First-principles data

At the r²SCAN level, Al4ScLuS8 [C2/m, no. 12] shows a density of states N(E) averaged over approximately EF ± 0.4 eV of 0.322 states/eV per atom, a Hill shear modulus of 31.58 GPa, a Hill-averaged Young's modulus of 84.02 GPa, a ν_VRH of 0.330, a longitudinal wave velocity of the polycrystalline aggregate of 5.936 km/s and an aggregate shear-wave velocity VS of 2.990 km/s.
According to LDA, HfSeH2 [R3m, no. 160] (remark: doubtful: the gap is so narrow that the bands may be inverted) has a directional harmonic mean hole mass ⟨1/mh*⟩⁻¹ of 0.048 m0.